With GGA-PBEsol, we obtain for ZnSnO3 (R32) an electron band mass of 0.17 m_e.
Calculations on WSi2C3 (P3m1) with PET-MAD-S 1.6 (machine-learned potential) yield a volume per atom of 11 Å³/atom.
Calculations on Cd2InGa3O8 (R-3m) (+2.4% biaxial strain in the (0001) plane) with r2SCAN+D3(BJ) yield a calculated smallest direct gap of 1.903 eV.
Calculations on TaNbAs2 (Imm2) (+1% biaxial strain in the (001) plane) with rSCAN yield a volume per atom of 18 Å³/atom.
Calculations on Sn2Co3Mn3 (P4mm) (ε_[100] = +2.25%, uniaxial) with SCAN (remark: not the ground state) yield an average DOS within approximately ±0.2 eV of the Fermi level of 0.670 states/eV per atom, a spin polarization near the Fermi level of -46.46 % and a maximum atom-resolved spin moment of 3.238 μB.
With TPSS, we obtain for TiHfGe2 (Pmma) (ε_[001] = -2.4%, uniaxial) a calculated band gap Eg of 0.0 eV.
Calculations on Sn3SeTe2 (C2/m) with GGA-PBEsol yield a volume per atom of 29 Å³/atom.
Calculations on a nanosheet of MoWTe4 (uniaxial ε = +3% along the shortest lattice translation) with PET-OMat-S (machine-learned potential) yield a strain energy of 7.244 meV per atom and a uniaxial membrane stress (negative in compression) of 2.054 N/m.
With GGA-PBEsol, we obtain for cubic MoBaO3 (external pressure of 6 GPa) a volume per atom of 13 Å³/atom.
With mBJ, we obtain for Ti2PbSrO6 (Pmm2) (remark: doubtful) an electron band mass of 1.25 m_e.
With PET-OMat-S (machine-learned potential), we obtain for yttrium chromite (YCrO3) (R-3c) a volume per atom of 12 Å³/atom.
With GGA-PBEsol, we obtain for Ba2TaRuO6 (P4/mmm) (-3% uniaxial strain along [100]) (remark: doubtful) a strain energy of 10.87 meV per atom and a σ (uniaxial, tension positive) of -8.434 GPa.
With BLYP, we obtain for Al5CuNi (Cm) (remark: doubtful: it includes the strain energy of another functional's geometry) a formation energy of -0.2 eV per atom.
With GGA-PBE, we obtain for WTaTe8 (P422) a formation energy of -0.1 eV per atom.
With GGA-PBE, we obtain for HfTiO4 (Pc) (+1% uniaxial strain along [100]) a strain energy of 0.810 meV per atom and a σ (uniaxial, tension positive) of 2.566 GPa.
Calculations on TaWTi2N4 (P3m1) (+2.4% uniaxial strain along [0001]) with GGA-PBEsol yield an average DOS within approximately ±0.4 eV of the Fermi level of 0.402 states/eV per atom, a strain energy of 10.60 meV per atom and a σ (uniaxial, tension positive) of 15.00 GPa.